Calculated properties

formula, space group, case, theory, remark, shortest Cd–X distance (X in the first shell) [Å], d_max from Cd to its first coordination shell [Å]
Cd₂MnI₅Cl, #8, -, r2SCAN+rVV10, -, 2.759, 3.023
Ca2CdIBr5, Cm, -, r2SCAN+D3(BJ), -, 2.820, 2.950
Rb₂PbCd₂Se₄, #12, -, r²SCAN, -, 2.583, 2.796
ordered Cd₀.₅Hg₀.₅Se, #8, -, r²SCAN, -, 2.655, 2.663
CdN₆, #5, under an applied pressure of 10 GPa, r²SCAN, doubtful: two programs disagree under PBEsol, 2.183, 2.643